Simulation summary

- a-In$_2$O$_3$, In atom (bonded to 5 O; to 6 O without the defect; 2.52 Å from the defect) at an O vacancy holding two H (charge +2; as one H on metal and a hydroxyl; the missing O was bonded to 4 In; nearest metals In at 1.9 Å, In at 2.2 Å, In at 2.3 Å, In at 2.5 Å and In at 3.7 Å): r2SCAN meta-GGA (remark: such values missed their lab check, which had only other elements; a learned potential made the glass) ¹¹⁵In nuclear quadrupole coupling constant (C_Q) -279 MHz, EFG asymmetry parameter η 0.26
- clean Ru(0001) surface, reaction Ta(NtBu)(NMe2)3 → Ta(NMe2)3* + NtBu* (Ta(NtBu)(NMe2)3 = (tert-butylimido)tris(dimethylamido)tantalum), 1.01 nm² cell, gas at 10 Pa: transition-state theory on optB88-vdW//r²SCAN+rVV10 (remark: r2SCAN+rVV10 missed its lab check on sticking probabilities; crowded by its periodic images; the product can fall back, so it assumes a further step that takes 1 s; with estimated vibrations) base-10 logarithm of the per-site net rate in s⁻¹ at 150 °C, assuming no competing reactions -0.9, base-10 logarithm of the per-site net rate in s⁻¹ at 250 °C, assuming no competing reactions -0.5, base-10 logarithm of the per-site net rate in s⁻¹ at 350 °C, assuming no competing reactions -0.3, base-10 logarithm of the per-site net rate in s⁻¹ at 450 °C, assuming no competing reactions -0.1
- wurtzite AlN (P63mc), interstitial N, charge +2, spin 1/2, about C1 symmetry, nucleus: N with 4 Al at 1.82 to 1.91 Å, 2.84 Å from the atom with the most spin: r²SCAN on HSE06 geometries (remark: in a test radical the isotropic part was over 25% off the all-electron value) isotropic hyperfine parameter A$_{iso}$ of ¹⁴N 6.46 MHz, nitrogen-14 anisotropic hyperfine parameter (A∥ − a)/2 1.91 MHz
- monoclinic hafnium(IV) oxide, Sn substituting for Hf complexed with interstitial O, charge 0, on the O site with 3 Hf at 2.04 to 2.14 Å: r2SCAN meta-GGA Bader charge of one O atom 2.7 Å from the defect center -1.27 e, Bader charge of one O atom 2.9 Å from the defect center -1.28 e, Bader charge of one O atom 3.3 Å from the defect center -1.33 e, 3-atom average of the O net atomic charge (Bader) at 3.4 Å from the defect center -1.35 e, Bader charge of one O atom 3.8 Å from the defect center -1.28 e, Bader charge of one Hf atom 4.1 Å from the defect center 2.65 e